Computed values

With r2SCAN+rVV10, we obtain for the reaction O-H* + HfCpCl3 → O-Hf(C5H5)Cl2* + HCl (HfCpCl3 = trichloro(cyclopentadienyl)hafnium) on β-Si3N4(0001) with 6.0 OH and 6.0 NH per nm² (1.50 nm² cell) (remark: the slab has a lower form) a d<sub>TS</sub>(H–Cl) of the bond formed in the reaction of 1.39 Å, a d<sub>TS</sub>(Hf–O) of the bond formed in the reaction of 2.03 Å, a d<sub>TS</sub>(O–H) of the bond cleaved in the reaction of 1.45 Å, a d<sub>TS</sub>(Hf–Cl) of the bond cleaved in the reaction of 3.16 Å, a lower bound on the saddle-point imaginary frequency of 96 1/cm and a zero-point energy correction to the transition-state energy relative to the separated reactants of -0.10 eV.

Calculations on the reaction Ge-H* + HfCl4 → Ge-HfCl3* + HCl on Si0.5Ge0.5(100)-(2×1), with one H on each dimer atom (1.22 nm² cell) with r2SCAN+rVV10 (remark: one random arrangement of the alloy) yield a d<sub>TS</sub>(H–Cl) of the bond formed in the reaction of 1.39 Å, a d<sub>TS</sub>(Hf–Ge) of the bond formed in the reaction of 2.77 Å, a d<sub>TS</sub>(Ge–H) of the bond cleaved in the reaction of 2.13 Å and a lower bound on the saddle-point imaginary frequency of 226 1/cm.

Calculations on the reaction O-H* + MoO2Cl2 → O-MoO2Cl* + HCl on TiN(111) capped by 1 ML O in the next-layer N positions, with one in three O bearing H (0.93 nm² cell) with r2SCAN+rVV10 yield a d<sub>TS</sub>(H–Cl) of the bond formed in the reaction of 1.35 Å, a d<sub>TS</sub>(Mo–O) of the bond formed in the reaction of 1.94 Å, a d<sub>TS</sub>(O–H) of the bond cleaved in the reaction of 1.56 Å, a d<sub>TS</sub>(Mo–Cl) of the bond cleaved in the reaction of 3.09 Å, a lower bound on the saddle-point imaginary frequency of 58 1/cm and a zero-point energy correction to the transition-state energy relative to the separated reactants of -0.09 eV.

Calculations on the reaction O-MoCl4* + HCOOH → O-MoCl3(O2CH)* + HCl (co-reactant's ligand exchange; following O-H* + MoCl5 → O-MoCl4* + HCl; the grafted Mo is bonded to one O of the surface) on α-cristobalite SiO<sub>2</sub>(101) with 4.9 single Si-OH groups per nm² (1.63 nm² cell) with r2SCAN+rVV10 yield a d(H–Cl) at the TS (bond formed) of 1.29 Å, a d(Mo–O) at the TS (bond formed) of 1.91 Å, a TS bond length of the O–H bond that is cleaved of 2.32 Å, a TS bond length of the Mo–Cl bond that is cleaved of 2.70 Å and a lower bound on the imaginary mode frequency at the first-order saddle point of 311 1/cm.

Calculations on the reaction O-H* + HfCl4 → O-HfCl3* + HCl (first ligand exchange) on OH-covered a-HfO<sub>2</sub> with 6.7 OH nm⁻² (1.19 nm² cell) with r2SCAN+rVV10 (remark: one patch of a glass that a learned potential made) yield a d(H–Cl) at the TS (bond formed) of 1.68 Å, a d(Hf–O) at the TS (bond formed) of 2.08 Å, a TS bond length of the O–H bond that is cleaved of 1.09 Å, a TS bond length of the Hf–Cl bond that is cleaved of 3.38 Å and a lower bound on the imaginary mode frequency at the first-order saddle point of 64 1/cm.

With r2SCAN+rVV10, we obtain for the reaction O-H* + TiCl4 → O-TiCl3* + HCl (first ligand exchange) on OH-covered a-InGaZnO<sub>4</sub> with 6.9 OH nm⁻² (1.16 nm² cell) (remark: one patch of a glass that a learned potential made; other bonds change too) a d(H–Cl) at the TS (bond formed) of 1.38 Å, a d(Ti–O) at the TS (bond formed) of 1.84 Å, a TS bond length of the O–H bond that is cleaved of 1.53 Å, a TS bond length of the Ti–Cl bond that is cleaved of 2.76 Å and a lower bound on the imaginary mode frequency at the first-order saddle point of 268 1/cm.

With r2SCAN+rVV10, we obtain for the reaction Cl* + H* → HCl (ligand's removal by adsorbed hydrogen; following HCl → Cl* + H*) on bare W(110) (1.13 nm² cell) a d(H–Cl) at the TS (bond formed) of 1.31 Å, a length of the shortest of 3 scissile H–W bonds in the TS geometry of 3.11 Å, a TS bond length r(H–W), longest of 3 bonds broken in the reaction of 4.63 Å, a length of the shortest of 3 scissile Cl–W bonds in the TS geometry of 2.71 Å, a TS bond length r(Cl–W), longest of 3 bonds broken in the reaction of 3.94 Å and a lower bound on the imaginary mode frequency at the first-order saddle point of 314 1/cm.

With r2SCAN+rVV10, we obtain for the reaction O-H* + HfCl4 → O-HfCl3* + HCl (first ligand exchange) on hydroxylated rutile SnO<sub>2</sub>(110) with 4.7 terminal OH and 4.7 bridging OH per nm² (1.29 nm² cell) (remark: sensitive to the slab's thickness) a d(H–Cl) at the TS (bond formed) of 1.70 Å, a d(Hf–O) at the TS (bond formed) of 2.04 Å, a TS bond length of the O–H bond that is cleaved of 1.07 Å, a TS bond length of the Hf–Cl bond that is cleaved of 3.23 Å and a lower bound on the imaginary mode frequency at the first-order saddle point of 68 1/cm.

With r2SCAN+rVV10, we obtain for the reaction H(g) + Cl* → HCl(g) (abstraction by a radical) at a surface Ge atom on Cl-covered Ge(110) (1.36 nm² cell) (remark: includes the strain of a crowded layer) a d(H–Cl) at the TS (bond formed) of 2.09 Å, a TS bond length of the Ge–Cl bond that is cleaved of 2.19 Å and a lower bound on the imaginary mode frequency at the first-order saddle point of 345 1/cm.